Compound  Symmetry  System  Theory  Remark  Result
LiNbO3-type LiTaO3  -  germanium replacing lithium  HSE06  the host's gap is unsure  transition level (+3/+1) above E_v 4.02 eV; transition level (+3/+1) below E_c 1.47 eV
electron-induced heterolytic cleavage Si(SiH3)Cl → Si(SiH3)⁺ + Cl⁻ in the gas phase  -  -  ωB97M-V//ωB97X-D3(BJ)  not checked against measurements  thermochemical threshold E_th(0 K) 8.30 eV
aqueous [Zr(HPO4)(H2PO4)(OH)(H2O)4] complex  -  pentagonal bipyramidal, singlet, ligand bound by 2 phosphoryl O, protonated at phosphoryl O ×3; ligand, in any protonation state: phosphate  ωB97M-V/SMD//B3LYP-D4 with no outer waters  -  lowest Wiberg bond order from Zr to the ligand's phosphoryl O 0.57; highest Wiberg bond order from Zr to the ligand's phosphoryl O 0.60; Zr–hydroxido Wiberg BO 1.00; lowest Zr–O(H2O) WBI 0.31; highest WBI among the Zr–H2O bonds 0.37
In3AlAs4  P-43m  Cl on As's site, an ordered alloy  DD-RSH-CAM  spin-orbit coupling matters here, and is left out  transition level (+2/0) above E_v 0.94 eV; transition level (+2/0) below E_c 0.22 eV
adsorbed acac layer on Al/Co-terminated CoAl(110)  -  1.6 nm² cell, acac: acetylacetonate  optB88-vdW//rev-vdW-DF2  not checked against measurements  average formation energy per adsorbate at a coverage of 1.3 nm⁻², relative to gas-phase CH4, H2O and H2 3.36 eV; average formation energy per adsorbate at a coverage of 3.1 nm⁻², relative to gas-phase CH4, H2O and H2 3.73 eV; average formation energy per adsorbate at a coverage of 4.4 nm⁻², relative to gas-phase CH4, H2O and H2 4.27 eV
gaseous TeHI  -  name: hydridoiodotellurium  r2SCAN-D4//ωB97X-D3(BJ)  not checked against measurements  first vertical ionization energy 8.32 eV; adiabatic IE 8.36 eV; adiabatic electron affinity E_ea 2.09 eV
bare W(110) vs. amorphous Si3N4 (4.3 nm⁻² NH2, 4.3 nm⁻² NH)  -  initial uptake of MoCl5 after the inhibitor 3-hexyne (100 Pa; a layer with a one-molecule gap in each cell wherever it stays), precursor at 10 Pa  transition-state theory on r2SCAN+rVV10 (no better than guessing on published processes)  this method missed its lab check on sticking probabilities; first steps on ideal surfaces, not a film's selectivity; one patch of a glass that a learned potential made; the slab has a lower form; this approach missed its lab check on selectivity; uptake on Si3N4 may be too high; uptake on W(110) may be too high  log10[uptake rate on W(110) / uptake rate on Si3N4] at 250 °C 0.0; log10[uptake rate on W(110) / uptake rate on Si3N4] at 400 °C 0.1; log10[uptake rate on W(110) / uptake rate on Si3N4] at 550 °C 0.5
an adatom of Sb on free-standing monolayer 2H-MoSe2  -  -  rev-vdW-DF2  not checked against measurements  uncharged defect formation energy with solid antimony as the reservoir 2.56 eV
*CH3NH2 → *CH3NH + *H on the Al/Ir-terminated IrAl(110) facet  -  -  rev-vdW-DF2  -  TS N···H distance (bond cleavage) 1.63 Å; magnitude of the imaginary frequency at the transition state in the rigid-slab approximation 563 cm⁻¹; q_ads(TS), net Bader charge -0.47 e; zero-point energy contribution to the forward activation barrier -0.26 eV
Σ5 (001) twist grain boundary in rock-salt TiN  -  -  r2SCAN + Landauer transport  this method missed its lab check on pure metals' clean boundaries; may not be converged  ASR (area-specific resistance) 1.22 fΩ m²; average reflection probability R 57.8 %; area-normalized Landauer conductance 0.4753 ×10¹⁵ S/m²
gas-phase dissociative ionization e⁻ + acac → CH3C(O)CHCO + CH3⁺ + 2 e⁻  -  parent molecule: the neutral radical of the acetylacetonato ligand  B2GP-PLYP-D3(BJ)//ωB97X-D3(BJ)  not checked against measurements  thermochemical threshold E_th(0 K) 10.83 eV
polar Pca2₁ phase of Hf0.5Zr0.5O2 with 6.25 cat.% Ge  -  (111) film at -2% biaxial strain, one quasi-random Hf15Zr15Ge2O64 cell, uniform polarization reversal with the polar and spacer layers swapping roles  r2SCAN+rVV10  this method missed its lab check; real films switch at far lower fields  intrinsic coercive field from the maximum slope of the switching path, forward 8.1 MV/cm; intrinsic E_c from the steepest slope of the path (backward) 6.9 MV/cm
Ti_Al substitutional defect at the Σ5 (310)[001] symmetric tilt GB in CuAl2 (θ)  -  one solute atom per 0.91 nm²  PBEsol  not checked against measurements  solute segregation energy to the energetically preferred site from a substitutional site in bulk CuAl2 (negative if bound) -0.44 eV
amorphous Ga-Zn oxide (Ga:Zn = 1:1)  -  O atom (bonded to 2 Ga and 2 Zn at 1.86 to 2.23 Å), defect-free, quenched sample 1  r²SCAN  such values missed their lab check; a learned potential made the glass  electric quadrupole coupling constant C_Q of the O-17 nucleus 4.32 MHz; asymmetry parameter η of the electric field gradient tensor 0.47
Si(111), with one H on each top Si atom  -  etch step (*Si)GeF3 + HF(g) → *SiH + GeF4(g) (HF breaking the last Ge-Si back bond), 1.15 nm² cell  rev-vdW-DF2//r2SCAN+rVV10  not checked against measurements  adsorption energy E_ads before reaction (negative = exothermic) -0.32 eV; reaction energy ΔE_r (free reactants → free products) 0.49 eV; final-state energy relative to the separated reactants (products still adsorbed) 0.30 eV; desorption energy E_des of the volatile product 0.19 eV
isolated Ag⁰–I⁰ atom pair  -  lowest electronic state found, head-on collision, by centre-of-mass energy  scalar-relativistic PBE0  not checked against measurements  minimum internuclear distance at a collision energy of 1000 eV 0.726 Å; minimum internuclear distance at a collision energy of 3000 eV 0.524 Å